Simulation summary

polar o-phase (Pca21) HfO₂ containing uncompensated O vacancies at a site concentration of 1.56% ((001) film at 0% biaxial strain, Hf32O63 cell, single domain, axis 1 the long one and 3 along the polarization as counted from fluorite) was studied in DFT-PBEsol (remark: not checked against measurements), where its elastic constant C11 equals 391 GPa, its elastic constant C22 equals 392 GPa, its elastic constant C33 equals 375 GPa, its elastic constant C23 equals 128 GPa, its elastic constant C13 equals 119 GPa and its elastic constant C12 equals 155 GPa.
wurtzite Al0.83Sc0.17N with La on 4.17% of the cation sites (stress-free, one quasi-random Al38Sc8La2N48 cell, single domain) was studied in r²SCAN+rVV10 (remark: not checked against measurements), where its elastic constant C11 equals 319 GPa, its elastic constant C12 equals 142 GPa, its elastic constant C13 equals 121 GPa, its elastic constant C33 equals 282 GPa and its elastic constant C44 equals 95 GPa.
La- and Nb-codoped o-HfO₂ (Pca2₁), La at 6.25% and Nb at 6.25% of the cation sublattice (stress-free, one quasi-random Hf28La2Nb2O64 cell, single domain, axis 1 the long one and 3 along the polarization as counted from fluorite) was studied in r²SCAN+rVV10 (remark: not checked against measurements), where its elastic constant C11 equals 365 GPa, its elastic constant C22 equals 397 GPa, its elastic constant C33 equals 376 GPa, its elastic constant C23 equals 133 GPa, its elastic constant C13 equals 110 GPa and its elastic constant C12 equals 146 GPa.
Pca2₁ HfO₂ with 6.25% Sr on cation sites, compensated by vacancies on 3.12% of O sites ((001) film at +2% biaxial strain, one quasi-random Hf30Sr2O62 cell, single domain, axis 1 the long one and 3 along the polarization as counted from fluorite) was studied in r²SCAN+rVV10 (remark: not checked against measurements), where its elastic constant C11 equals 248 GPa, its elastic constant C22 equals 334 GPa, its elastic constant C33 equals 332 GPa, its elastic constant C23 equals 98 GPa, its elastic constant C13 equals 71 GPa and its elastic constant C12 equals 72 GPa.
Within DFT-PBEsol, Li-Nb co-doped wurtzite GaN with 4.17% Li and 4.17% Nb on the cation sites (stress-free, one quasi-random Ga44Li2Nb2N48 cell, single domain) (remark: not checked against measurements) is found to have an elastic constant C11 of 315 GPa, an elastic constant C12 of 123 GPa, an elastic constant C13 of 93 GPa, an elastic constant C33 of 338 GPa and an elastic constant C44 of 83 GPa.
Within DFT-r2SCAN, wurtzite Al₀.₈₃Sc₀.₁₇N containing 2.08 at.% yttrium relative to total cations (stress-free, one quasi-random Al39Sc8YN48 cell, single domain) (remark: not checked against measurements) is found to have an elastic constant C11 of 340 GPa, an elastic constant C12 of 141 GPa, an elastic constant C13 of 123 GPa, an elastic constant C33 of 281 GPa and an elastic constant C44 of 104 GPa.
Pca2₁ ZrO₂ with 3.12% Mn on cation sites, compensated by vacancies on 1.56% of O sites (stress-free, one quasi-random Zr31MnO63 cell, single domain, axis 1 the long one and 3 along the polarization as counted from fluorite) was studied in r²SCAN+rVV10 (remark: not checked against measurements), where its elastic constant C11 equals 360 GPa, its elastic constant C22 equals 372 GPa, its elastic constant C33 equals 370 GPa, its elastic constant C23 equals 124 GPa, its elastic constant C13 equals 110 GPa and its elastic constant C12 equals 141 GPa.
Within DFT (LDA), orthorhombic Pca2₁ Hf₀.₅Zr₀.₅O₂ ((001) film at -2% biaxial strain, one quasi-random Hf16Zr16O64 cell, single domain, axis 1 the long one and 3 along the polarization as counted from fluorite) (remark: not checked against measurements) is found to have an elastic constant C11 of 479 GPa, an elastic constant C22 of 414 GPa, an elastic constant C33 of 425 GPa, an elastic constant C23 of 158 GPa, an elastic constant C13 of 158 GPa and an elastic constant C12 of 218 GPa.